Calculated properties

formula & space group & method & result \\
\hline
PbHgZnS3 & C2 & r²SCAN & Pb–neighbour distance averaged over the 4 closest atoms 2.873 Å \\
PbGeSi₁₆C₂ & Cm, monoclinic & PBEsol & Pb–neighbour distance averaged over the 4 closest atoms 2.573 Å \\
Pb₅Sr₃O₈ & Cm, monoclinic & r²SCAN+rVV10 & Pb–neighbour distance averaged over the 4 closest atoms 2.397 Å; Sr–neighbour distance averaged over the 4 closest atoms 2.566 Å \\